Computed values

cubic Li<sub>3</sub>BiO<sub>4</sub> (I-43m, #217) was studied in GW (G0W0 from r2SCAN), where its calculated energy band gap equals 3.4 eV.
Within MACE-MPA-0 (machine-learned potential), tetragonal SrPt<sub>2</sub>SiGe (I4mm, #107) is found to have a polycrystalline shear modulus in the Voigt-Reuss-Hill approximation of 15.60 GPa, a Young's modulus E in the Hill approximation of 43.75 GPa, a C<sub>11</sub> of 136.1 GPa, a C<sub>12</sub> of 24.40 GPa, a C<sub>13</sub> of 62.25 GPa and a C<sub>33</sub> of 102.9 GPa.
CePt4In (F-43m) (+2% biaxial strain in the (001) plane, other dimensions held) was studied in HSE (remark: doubtful: the average over energy may be far from the value at the Fermi level itself, and can even change the other way), where its D(E) averaged from about 0.2 eV below to about 0.2 eV above E<sub>F</sub> equals 0.565 states/eV per atom.
rhombohedral In<sub>4</sub>Cd<sub>3</sub> (R-3m, #166) was studied in GGA-PBEsol (remark: doubtful: it relaxed to a cell whose proportions differ from the given one's by over 8%), where its D(E) averaged from about 0.2 eV below to about 0.2 eV above E<sub>F</sub> equals 0.413 states/eV per atom.
Within AM05, orthorhombic Cu<sub>3</sub>Co<sub>4</sub>Ni<sub>5</sub> (Pmm2, #25) (under 5 GPa) is found to have a magnetization M of 0.8 μB/atom.
Within HSE, Ir2Ni (P-3m1) (+1.5% biaxial strain in the (11-20) plane) is found to have a D(E) averaged from about 0.2 eV below to about 0.2 eV above E<sub>F</sub> of 0.735 states/eV per atom, an avg. Fermi velocity v<sub>F</sub> of 6.115 10⁵ m/s, an E(ε) − E(0) of 12.44 meV/atom and an average in-plane stress (σ<sub>xx</sub> + σ<sub>yy</sub>)/2 (tensile > 0) of 9.831 GPa.
orthorhombic TaNiSi<sub>3</sub> (Cmmm, #65) was studied in GGA-PBEsol, where its D(E) averaged from about 0.2 eV below to about 0.2 eV above E<sub>F</sub> equals 0.477 states/eV per atom.
Within LAK, Hf3Zr3GaBi2 (P-62m) is found to have a D(E) averaged from about 0.2 eV below to about 0.2 eV above E<sub>F</sub> of 0.344 states/eV per atom.
Within r²SCAN, rhombohedral Al<sub>5</sub>PAs<sub>4</sub> (R-3m, #166) (+2.4% axial strain in the [0001] direction) is found to have a mean atomic volume of 18 Å3/atom.
Within HSE06+D3, trigonal HgInTeI (P3m1, #156) is found to have a mean atomic volume of 37 Å3/atom.
Within r²SCAN, rhombohedral K<sub>2</sub>Li<sub>2</sub>SrP<sub>2</sub> (R-3m, #166) (-2% biaxial strain parallel to (0001)) is found to have a lattice strain perpendicular to the (0001) planes of 5.063 %.
monoclinic Ga<sub>4</sub>Se<sub>3</sub>S (Pm, #6) was studied in rVV10, where its mean atomic volume equals 25 Å3/atom.
Within GGA-PBEsol, tetragonal Fe<sub>3</sub>Pt<sub>4</sub>Cu (P4/mmm, #123) is found to have a C<sub>13</sub> of 178.7 GPa, a C<sub>33</sub> of 315.4 GPa, a C<sub>44</sub> of 122.6 GPa, a maximum site-projected spin moment of 2.886 μB, a Poisson's ratio (Voigt–Reuss–Hill average) of 0.308 and a polycrystalline longitudinal elastic wave velocity v<sub>l</sub> of 4.811 km/s.
Within PBE0, rhombohedral LiSc<sub>2</sub>BiO<sub>6</sub> (R3, #146) (R3 configuration, 75% heteroatomic pairs) (remark: doubtful: it includes the strain energy of another functional's geometry) is found to have a relative energy vs. the R3 ordering with 100% heteroatomic pairs of -15.74 meV/atom.
trigonal Zr<sub>3</sub>NbMg<sub>2</sub>C<sub>2</sub> (P3m1, #156) was studied in GGA-PBEsol (remark: without LO-TO splitting), where its highest Γ-point phonon frequency equals 604 cm-1.
monoclinic BaAg<sub>2</sub>IrF<sub>8</sub> (P2/m, #10) (+4.5% biaxial strain parallel to (100)) was studied in SevenNet-0 (machine-learned potential), where its E(ε) − E(0) equals 9.745 meV/atom and its average in-plane stress (σ<sub>xx</sub> + σ<sub>yy</sub>)/2 (tensile > 0) equals 2.210 GPa.